Calculated properties

According to GGA-PBE, SnSrZr2O6 (tin strontium zirconium oxide) (Amm2) (remark: doubtful) has a me* of 0.78 mₑ.
According to GGA-PBEsol, Sr2ZnN2 (strontium zinc nitride) (I4/mmm) (+2% biaxial strain in the (100) plane, other dimensions held) has a me* of 0.30 mₑ.
According to GGA-PBE, MgB2TiO6 (R-3) (remark: doubtful) has a me* of 4.31 mₑ.
According to rev-vdW-DF2, SnGeO2 (Cm) has a me* of 0.34 mₑ.
According to r²SCAN, CsNaCl2 (cesium sodium chloride) (R-3m) has a me* of 0.43 mₑ.
At the GGA-PBEsol level, CsRbAl2BrCl5 (Imm2) (remark: doubtful) shows a me* of 0.37 mₑ.
At the DFT-LDA level, SnPtS4 (tin platinum sulfide) (P2/m) shows a me* of 0.51 mₑ.
At the GGA-PBEsol level, BN (P6_3/mmc) (+3.6% biaxial strain in the (0001) plane, other dimensions held) shows a me* of 0.54 mₑ.